First-principles data

Compound	System	Theory	Remark	Result
a parallel bilayer of MoSe2 in AbA AbA stacking	under a vertical pressure of 1 GPa, sites lettered from the bottom, anions in capitals	optB86b-vdW	not checked against measurements; sensitive to the choice of valence shells	stacking energy (enthalpy) relative to AbA BcB 110.32 meV per unit cell; perpendicular distance between facing atomic planes of neighbouring layers 3.649 angstrom
densified a-SiO2	one N2 molecule, one amorphous cell, at its Si8O8 ring bottleneck, nearest atom 1.95 Å from the center in the gas-free matrix, minimum penetrant–matrix distance N–O 2.39 Å	r²SCAN+rVV10	the glass is a bond-switching model	hop distance over the barrier 6.0 angstrom; largest shift in position of a glass atom from before to after the hop 0.3 angstrom; ETS − E(shallower site) for that single hop at coarser settings 1.04 eV; barrier height of that single hop above the lower of its two minima, at coarser numerical settings 1.59 eV